Calculated properties

sinoite (disilicon dinitride oxide), Sn-for-Si substitution (SnSi), charge -1, spin 1/2, about C1 symmetry, nucleus: Sn with 1 O at 2.02 Å and 3 N at 2.05 to 2.11 Å, part of the defect and with the most spin by DD-PBE0 on HSE06 geometries (remark: this charge is never the stable one) => atomic spin population (Voronoi partitioning) 0.445 electrons
reaction Ir(O)H(g) + e⁻ → IrO⁺(g) + H⁻(g) + e⁻ by ωB97M-V//ωB97X-D3(BJ) (remark: not checked against measurements) => minimum energy thermochemically required for the reaction at 0 K 11.57 eV
aqueous cleavage of the Si-O bond of Si(OSi(OH)3)2F-OSi(OH)3 (a cluster model of SiO2) by HF, 1 M etchant, 3 more waters treated explicitly, associative channel by PBE0-D3(BJ)/SMD//B3LYP-D4 (remark: this method missed its lab check) => free energy of the pre-reaction complex with respect to the isolated reactants at 25 °C 2.5 kJ mol⁻¹, relative Gibbs energy of TS1 (Si-F bond forming and H transfer, 25 °C, separated reactants taken as zero) 53.5 kJ mol⁻¹, relative Gibbs energy of intermediate 1 (adduct, 25 °C, separated reactants = 0) 37.4 kJ mol⁻¹, Gibbs free energy of the second transition state (H transfer) relative to the separated reactants at 25 °C 47.1 kJ mol⁻¹, ΔG of the second intermediate vs. separated reactants (adduct, 25 °C) 44.2 kJ mol⁻¹, ΔG(TS3, Si–O cleavage) vs. separated reactants at 25 °C 46.2 kJ mol⁻¹
tantalum(IV) carbide (TaC) in #225, Mn-for-Ta substitution (MnTa) by r2SCAN => Mn Bader charge 1.27 e, Mn magnetic moment 3.66 Bohr magnetons, defect relaxation volume -1.0 Å3, minimum Mn-C distance 2.24 Å
α-cristobalite SiO2(101) with 4.9 Q³ silanols/nm², surface O atom (bonded to H and Si, and to Hf of the adsorbate; level with the adsorbate-free surface's top heavy atom) beside the adsorbed product of the step O-Hf(NEtMe)3* + MeOH → O-Hf(NEtMe)2(OMe)* + HNEtMe (earlier: Hf(NEtMe)4 binds at O-H and loses NEtMe as HNEtMe), surface coverage 0.61 nm⁻² by r²SCAN on r²SCAN+rVV10 geometries (remark: the product may have lower forms) => initial-state Bader charge of O (no core hole) -1.48 e, final-state Bader charge of O, including the core-hole charge -0.90 e
the first intermediate in the aqueous cleavage of the Ti-N bond of Ti(OH)3-NH2 (a cluster model of the oxidised surface of a nitride of Ti) by H2O2 (keeping its O-O bond), 3 further explicit waters, etchant at 1 mol/L, a path on which the metal first binds the new group; at this point: with the bond whole and a new group other than water on the metal by B3LYP-D4/C-PCM => titanium–nitrogen separation along the bond to the leaving group 2.240 Å
gaseous InCl2Br⁻, doublet, anion of: bromodichloroindium by ωB97X-D3(BJ) => mode 1 harmonic frequency (6 modes sorted low to high) 68 cm^-1, mode 2 harmonic frequency (6 modes sorted low to high) 78 cm^-1, mode 3 harmonic frequency (6 modes sorted low to high) 98 cm^-1, mode 4 harmonic frequency (6 modes sorted low to high) 211 cm^-1, mode 5 harmonic frequency (6 modes sorted low to high) 293 cm^-1, mode 6 harmonic frequency (6 modes sorted low to high) 296 cm^-1
missing O atom near the interface of amorphous HfO2 with amorphous InGaZnO4, 1.4 Å from interface 1 in a-InGaZnO4, coordinated by 1 Ga and 2 Zn, EF at the a-InGaZnO4 VBM, chemical potential referenced to O2 molecules by r2SCAN (remark: one site in one model; includes a wider rearrangement of the stack; not converged with the cell's size; a lower structure may be missing; not checked against measurements) => E_form(q = +2) -2.13 eV
gallium monoarsenide (GaAs), W-for-Ga substitution (WGa) by r2SCAN (remark: this charge state isn't settled) => shortest W–As bond length, q = 0 2.44 Å, W displacement from the ideal lattice site, charge state 0 0.02 Å
an adlayer of atomic Cl on Hf/N-terminated HfN(100), 1.03 nm² cell by harmonic free energies on r²SCAN+rVV10//rev-vdW-DF2 (remark: not checked against measurements; rough, and ignores reactions) => equilibrium coverage at 200 °C and 10 Pa Cl2 9.7 per nm², equilibrium coverage at 300 °C and 10 Pa Cl2 9.7 per nm², equilibrium coverage at 400 °C and 10 Pa Cl2 9.7 per nm²
α-aluminum(III) oxide, P-for-Al substitution (PAl), M_tot = 1 μ_B at q = -3, M_tot = 0 μ_B at q = -4 by r2SCAN (remark: one charge is never the lowest (negative U); an unsure charge correction) => ΔQ (-3/-4) 2.85 amu^½ Å, largest atomic displacement between the -3 and -4 charge states 0.26 Å
gas-phase dissociation WOCl4(NHMe2)⁺ (in loosely held pieces) → WCl4(NHMe2)⁺ + O by ωB97M-V//ωB97X-D3(BJ) (remark: not checked against measurements) => D(0 K) 4.27 eV